{"compound": "H₂LuO₂Y", "space_group": "P-4m2", "method": "GGA-PBEsol", "mean electron mass [electron masses]": 0.67}
{"compound": "Na4AuI2Cl", "space_group": "P2/m", "method": "r2SCAN+D4", "mean electron mass [electron masses]": 0.37}